Calculated properties

r²SCAN+rVV10 shifted to the HSE06 gap gives C<sub>9</sub>H<sub>19</sub>B<sub>10</sub>N (space group No. 2) an onset of direct absorption at 1 per μm of 5.19 eV, a calculated onset above band gap of 0.08 eV, an onset of direct absorption at 10 per μm of 5.19 eV, a direct absorption at 589 nm of 0.00 per μm and an efficiency of an ideal solar cell 0.5 μm thick by direct absorption of 0.0 %. r²SCAN+rVV10 shifted to the HSE06 gap predicts that C8H24AlGe2P (space group P-1) has an onset of direct absorption at 1 per μm of 5.33 eV, a calculated onset above band gap of 0.40 eV, an onset of direct absorption at 10 per μm of 5.76 eV, a direct absorption at 589 nm of 0.00 per μm and an efficiency of an ideal solar cell 0.5 μm thick by direct absorption of 0.0 %. r²SCAN+rVV10 shifted to the HSE06 gap gives CsCdIBr<sub>2</sub> (space group No. 11) an onset of direct absorption at 1 per μm of 4.03 eV, a calculated onset above band gap of 0.03 eV, an onset of direct absorption at 10 per μm of 4.67 eV, a direct absorption at 589 nm of 0.00 per μm and an efficiency of an ideal solar cell 0.5 μm thick by direct absorption of 0.0 %. r²SCAN shifted to the HSE06 gap predicts that GeB<sub>2</sub>S<sub>4</sub> (space group No. 66) has an onset of direct absorption at 1 per μm of 2.93 eV, a calculated onset above band gap of 0.38 eV, an onset of direct absorption at 10 per μm of 3.19 eV, a direct absorption at 589 nm of 0.00 per μm and an efficiency of an ideal solar cell 0.5 μm thick by direct absorption of 4.9 %. r²SCAN shifted to the HSE06 gap gives GdCuO<sub>2</sub> (space group No. 166) an onset of direct absorption at 1 per μm of 3.99 eV, a calculated onset above band gap of 0.10 eV, an onset of direct absorption at 10 per μm of 4.05 eV, a direct absorption at 589 nm of 0.00 per μm and an efficiency of an ideal solar cell 0.5 μm thick by direct absorption of 0.0 %. r²SCAN+rVV10 shifted to the HSE06 gap predicts that CsLiPtCl<sub>6</sub> (space group No. 149) has an onset of direct absorption at 1 per μm of 3.54 eV, a calculated onset above band gap of 0.01 eV, an onset of direct absorption at 10 per μm of 3.66 eV, a direct absorption at 589 nm of 0.00 per μm and an efficiency of an ideal solar cell 0.5 μm thick by direct absorption of 1.1 %. r²SCAN shifted to the HSE06 gap predicts that AgScP<sub>2</sub>O<sub>7</sub> (space group No. 5) has an onset of direct absorption at 1 per μm of 5.36 eV, a calculated onset above band gap of 0.40 eV, an onset of direct absorption at 10 per μm of 6.47 eV, a direct absorption at 589 nm of 0.00 per μm and an efficiency of an ideal solar cell 0.5 μm thick by direct absorption of 0.0 %. r²SCAN+rVV10 shifted to the HSE06 gap predicts that C<sub>12</sub>H<sub>12</sub>CoN<sub>10</sub>O<sub>2</sub> (space group No. 41) has an onset of direct absorption at 1 per μm of 3.93 eV, a calculated onset above band gap of 0.06 eV, an onset of direct absorption at 10 per μm of 4.76 eV, a direct absorption at 589 nm of 0.00 per μm and an efficiency of an ideal solar cell 0.5 μm thick by direct absorption of 0.1 %. r²SCAN shifted to the HSE06 gap predicts that BaSr2AlO4F (space group I4/mcm) has an onset of direct absorption at 1 per μm of 6.64 eV, a calculated onset above band gap of 0.52 eV, an onset of direct absorption at 10 per μm of 7.10 eV, a direct absorption at 589 nm of 0.00 per μm and an efficiency of an ideal solar cell 0.5 μm thick by direct absorption of 0.0 %. r²SCAN+U shifted to the HSE06 gap predicts that NiAl<sub>2</sub>TeO<sub>6</sub> (space group No. 15) has an onset of direct absorption at 1 per μm of 3.98 eV, a calculated onset above band gap of 0.08 eV, an onset of direct absorption at 10 per μm of 5.05 eV, a direct absorption at 589 nm of 0.00 per μm and an efficiency of an ideal solar cell 0.5 μm thick by direct absorption of 0.0 %. r²SCAN shifted to the HSE06 gap predicts that Sr3Al2WO9 (space group P-3m1) has an onset of direct absorption at 1 per μm of 3.80 eV, a calculated onset above band gap of 0.30 eV, an onset of direct absorption at 10 per μm of 4.76 eV, a direct absorption at 589 nm of 0.00 per μm and an efficiency of an ideal solar cell 0.5 μm thick by direct absorption of 0.3 %. r²SCAN shifted to the HSE06 gap predicts that Sr(SCN)<sub>2</sub> (space group No. 15) has an onset of direct absorption at 1 per μm of 5.19 eV, a calculated onset above band gap of 0.18 eV, an onset of direct absorption at 10 per μm of 5.51 eV, a direct absorption at 589 nm of 0.00 per μm and an efficiency of an ideal solar cell 0.5 μm thick by direct absorption of 0.0 %. r²SCAN+rVV10 shifted to the HSE06 gap gives Sm(NH<sub>2</sub>SO<sub>3</sub>)<sub>3</sub>·2H<sub>2</sub>O (space group No. 2) (remark: 4f levels left out) an onset of direct absorption at 1 per μm of 7.71 eV, a calculated onset above band gap of 0.18 eV, an onset of direct absorption at 10 per μm of 8.01 eV, a direct absorption at 589 nm of 0.00 per μm and an efficiency of an ideal solar cell 0.5 μm thick by direct absorption of 0.0 %. r²SCAN+rVV10 shifted to the HSE06 gap predicts that CaAl<sub>4</sub>Se<sub>7</sub> (space group No. 31) has an onset of direct absorption at 1 per μm of 3.80 eV, a calculated onset above band gap of 0.24 eV, an onset of direct absorption at 10 per μm of 4.28 eV, a direct absorption at 589 nm of 0.00 per μm and an efficiency of an ideal solar cell 0.5 μm thick by direct absorption of 0.4 %. r²SCAN shifted to the HSE06 gap gives NaLa<sub>2</sub>(CO<sub>3</sub>)<sub>3</sub>F (space group No. 187) an onset of direct absorption at 1 per μm of 6.40 eV, a calculated onset above band gap of 0.39 eV, an onset of direct absorption at 10 per μm of 7.73 eV, a direct absorption at 589 nm of 0.00 per μm and an efficiency of an ideal solar cell 0.5 μm thick by direct absorption of 0.0 %. r²SCAN+rVV10 shifted to the HSE06 gap gives struvite (NH<sub>4</sub>MgPO<sub>4</sub>·6H<sub>2</sub>O) an onset of direct absorption at 1 per μm of 7.98 eV, a calculated onset above band gap of 1.26 eV, an onset of direct absorption at 10 per μm of 8.43 eV, a direct absorption at 589 nm of 0.00 per μm and an efficiency of an ideal solar cell 0.5 μm thick by direct absorption of 0.0 %. r²SCAN+U shifted to the HSE06 gap predicts that RaCo<sub>3</sub>V<sub>2</sub>O<sub>8</sub>(OH)<sub>2</sub> (space group No. 166) has an onset of direct absorption at 1 per μm of 3.92 eV, a calculated onset above band gap of 0.23 eV, an onset of direct absorption at 10 per μm of 4.19 eV, a direct absorption at 589 nm of 0.00 per μm and an efficiency of an ideal solar cell 0.5 μm thick by direct absorption of 0.1 %. r²SCAN shifted to the HSE06 gap gives MgZnTi<sub>2</sub>O<sub>6</sub> (space group No. 15) an onset of direct absorption at 1 per μm of 5.22 eV, a calculated onset above band gap of 0.15 eV, an onset of direct absorption at 10 per μm of 5.56 eV, a direct absorption at 589 nm of 0.00 per μm and an efficiency of an ideal solar cell 0.5 μm thick by direct absorption of 0.0 %. r²SCAN shifted to the HSE06 gap predicts that Ba1 Be2 Cl8 Mg1 (space group R$\bar{3}$) has an onset of direct absorption at 1 per μm of 6.92 eV, a calculated onset above band gap of 0.36 eV, an onset of direct absorption at 10 per μm of 7.26 eV, a direct absorption at 589 nm of 0.00 per μm and an efficiency of an ideal solar cell 0.5 μm thick by direct absorption of 0.0 %. r²SCAN shifted to the HSE06 gap predicts that MgScAlO4 (space group R3m) has an onset of direct absorption at 1 per μm of 6.19 eV, a calculated onset above band gap of 0.07 eV, an onset of direct absorption at 10 per μm of 6.36 eV, a direct absorption at 589 nm of 0.00 per μm and an efficiency of an ideal solar cell 0.5 μm thick by direct absorption of 0.0 %. r²SCAN+rVV10 shifted to the HSE06 gap predicts that C<sub>4</sub>H<sub>12</sub>N<sub>12</sub>Na<sub>2</sub>O<sub>6</sub> (space group No. 12) has an onset of direct absorption at 1 per μm of 3.35 eV, a calculated onset above band gap of 0.01 eV, an onset of direct absorption at 10 per μm of 3.84 eV, a direct absorption at 589 nm of 0.00 per μm and an efficiency of an ideal solar cell 0.5 μm thick by direct absorption of 0.8 %. r²SCAN shifted to the HSE06 gap gives Ba<sub>2</sub>Sr<sub>5</sub>B<sub>4</sub>S<sub>13</sub> (space group No. 15) an onset of direct absorption at 1 per μm of 3.64 eV, a calculated onset above band gap of 0.15 eV, an onset of direct absorption at 10 per μm of 3.97 eV, a direct absorption at 589 nm of 0.00 per μm and an efficiency of an ideal solar cell 0.5 μm thick by direct absorption of 0.9 %. r²SCAN+U shifted to the HSE06 gap gives ZnMnF<sub>4</sub> (space group No. 30) an onset of direct absorption at 1 per μm of 5.52 eV, a calculated onset above band gap of 0.97 eV, an onset of direct absorption at 10 per μm of 7.16 eV, a direct absorption at 589 nm of 0.00 per μm and an efficiency of an ideal solar cell 0.5 μm thick by direct absorption of 0.0 %. r²SCAN+rVV10 shifted to the HSE06 gap predicts that V<sub>2</sub>O<sub>5</sub> (space group No. 63) has an onset of direct absorption at 1 per μm of 4.08 eV, a calculated onset above band gap of 0.38 eV, an onset of direct absorption at 10 per μm of 4.13 eV, a direct absorption at 589 nm of 0.00 per μm and an efficiency of an ideal solar cell 0.5 μm thick by direct absorption of 0.0 %. r²SCAN shifted to the HSE06 gap gives FrIn(SO<sub>4</sub>)<sub>2</sub> (space group No. 12) an onset of direct absorption at 1 per μm of 6.63 eV, a calculated onset above band gap of 0.68 eV, an onset of direct absorption at 10 per μm of 6.98 eV, a direct absorption at 589 nm of 0.00 per μm and an efficiency of an ideal solar cell 0.5 μm thick by direct absorption of 0.0 %. r²SCAN+rVV10 shifted to the HSE06 gap predicts that RbGeCl<sub>5</sub> (space group No. 44) has an onset of direct absorption at 1 per μm of 4.35 eV, a calculated onset above band gap of 0.23 eV, an onset of direct absorption at 10 per μm of 4.85 eV, a direct absorption at 589 nm of 0.00 per μm and an efficiency of an ideal solar cell 0.5 μm thick by direct absorption of 0.0 %. r²SCAN shifted to the HSE06 gap predicts that Gd<sub>3</sub>YV<sub>4</sub>O<sub>16</sub> (space group No. 21) has an onset of direct absorption at 1 per μm of 4.80 eV, a calculated onset above band gap of 0.30 eV, an onset of direct absorption at 10 per μm of 5.21 eV, a direct absorption at 589 nm of 0.00 per μm and an efficiency of an ideal solar cell 0.5 μm thick by direct absorption of 0.0 %. r²SCAN shifted to the HSE06 gap gives Rb<sub>3</sub>Tl(SeO<sub>4</sub>)<sub>2</sub> (space group No. 164) an onset of direct absorption at 1 per μm of 5.44 eV, a calculated onset above band gap of 0.61 eV, an onset of direct absorption at 10 per μm of 5.51 eV, a direct absorption at 589 nm of 0.00 per μm and an efficiency of an ideal solar cell 0.5 μm thick by direct absorption of 0.0 %. r²SCAN+rVV10 shifted to the HSE06 gap predicts that C12H15N7O2 (space group P21/m) has an onset of direct absorption at 1 per μm of 4.27 eV, a calculated onset above band gap of 0.19 eV, an onset of direct absorption at 10 per μm of 4.43 eV, a direct absorption at 589 nm of 0.00 per μm and an efficiency of an ideal solar cell 0.5 μm thick by direct absorption of 0.0 %. r²SCAN shifted to the HSE06 gap + SOC gives K3Ac2BiO6 (space group C2/m) an onset of direct absorption at 1 per μm of 4.06 eV, a calculated onset above band gap of 0.05 eV, an onset of direct absorption at 10 per μm of 4.06 eV, a direct absorption at 589 nm of 0.00 per μm and an efficiency of an ideal solar cell 0.5 μm thick by direct absorption of 0.0 %. r²SCAN shifted to the HSE06 gap gives Cs<sub>3</sub>RbF<sub>4</sub> (space group No. 139) an onset of direct absorption at 1 per μm of 7.59 eV, a calculated onset above band gap of 0.37 eV, an onset of direct absorption at 10 per μm of 8.37 eV, a direct absorption at 589 nm of 0.00 per μm and an efficiency of an ideal solar cell 0.5 μm thick by direct absorption of 0.0 %. r²SCAN shifted to the HSE06 gap gives Tb2O(SeO3)2 (space group P42/ncm) (remark: 4f levels left out) an onset of direct absorption at 1 per μm of 4.93 eV, a calculated onset above band gap of 0.30 eV, an onset of direct absorption at 10 per μm of 5.94 eV, a direct absorption at 589 nm of 0.00 per μm and an efficiency of an ideal solar cell 0.5 μm thick by direct absorption of 0.0 %.